{"compound": "InAl2GaAsSb3", "space_group": "Pm", "method": "DFT-LDA", "remark": "doubtful: it includes the strain energy of another functional's geometry", "E_form [eV atom⁻¹]": -0.2}
{"compound": "TiSn3S8", "space_group": "P2/m, No. 10", "method": "rVV10", "E_form [eV atom⁻¹]": -0.7}
{"compound": "BeCd3Se4", "space_group": "P-43m, No. 215", "method": "DFT (PBEsol)", "E_form [eV atom⁻¹]": -0.6}
{"compound": "NbMo", "space_group": "Imma", "method": "r²SCAN-L", "E_form [eV atom⁻¹]": -0.1}
{"compound": "SrInAlGe2", "space_group": "P3m1", "method": "PET-OMAD-S (machine-learned potential)", "E_form [eV atom⁻¹]": -0.3}
{"compound": "Sc3Pb", "space_group": "Pm-3m, No. 221", "method": "HSE06 hybrid DFT", "E_form [eV atom⁻¹]": -0.3}
{"compound": "B3GaP4", "space_group": "P3m1, No. 156", "method": "DFT-LDA", "E_form [eV atom⁻¹]": -0.3}
{"compound": "SnPbSi2O8", "space_group": "Cmm2, No. 35", "method": "DFT (PBEsol)", "E_form [eV atom⁻¹]": -1.9}
{"compound": "Cd2Sn2SSe2Te", "space_group": "Pmm2, No. 25", "method": "DFT-LDA", "remark": "doubtful: it includes the strain energy of another functional's geometry", "E_form [eV atom⁻¹]": -0.4}
{"compound": "CaRuAs", "space_group": "P-6m2, No. 187", "method": "MS2", "remark": "doubtful: it includes the strain energy of another functional's geometry", "E_form [eV atom⁻¹]": -0.4}
{"compound": "TiNbC2", "space_group": "P-6m2, No. 187", "method": "rMS-RPBEl", "E_form [eV atom⁻¹]": -0.6}
{"compound": "strontium stannate", "space_group": "C2/m, No. 12", "method": "HSE06 hybrid DFT", "E_form [eV atom⁻¹]": -2.2}
{"compound": "ordered ZnCl1.5Br0.5", "space_group": "Pmm2, No. 25", "method": "r²SCAN+D3(BJ)", "E_form [eV atom⁻¹]": -1.4}
{"compound": "AgInSn", "space_group": "P4_2/mmc, No. 131", "method": "HSE06 hybrid DFT", "E_form [eV atom⁻¹]": 0.0}
{"compound": "GeCl2", "space_group": "Pnma", "method": "rVV10", "remark": "doubtful: it relaxed to a cell whose proportions differ from the given one's by over 8%", "E_form [eV atom⁻¹]": -0.9}
{"compound": "SnPb3Ge4Si4", "space_group": "P1, No. 1", "method": "LAK", "remark": "doubtful: it includes the strain energy of another functional's geometry", "E_form [eV atom⁻¹]": 0.2}